Computed values

compound & symmetry & theory & remark & theoretical energy gap [eV] \\
\hline
C$_8$H$_{18}$Si$_2$ & P2$_1$/c & DFT-HSE06 & - & 6.3 \\
CoF$_9$Rb$_3$Zn$_2$ & P$\bar{3}$m1 & DFT-HSE06 & - & 5.2 \\
Cr$_2$PaSe$_6$ & C2/m & DFT-HSE06 & - & 0.0 \\
Ag$_2$GdTbTe$_4$ & Cmm2 & DFT-HSE06 & 4f levels left out & 1.4 \\
AuLaOSe & P2$_1$ & DFT-HSE06 & - & 2.1 \\
C2H5KN3O3PS2 & P-1 & DFT-HSE06 & - & 4.7 \\
CeK$_{2}$I$_{6}$ & R-3, rhombohedral & DFT-HSE06 & - & 2.0 \\
Bi$_2$HfS$_5$ & Cmcm & DFT-HSE06 & - & 2.1 \\